DFT results

- diamond (carbon), substitutional Mg paired with an interstitial H atom, charge +1, Cs but nearly C3v symmetry, atom: the defect's H, with 1 C and 1 Mg as neighbours: r2SCAN bond angle C-H-Mg 175 degrees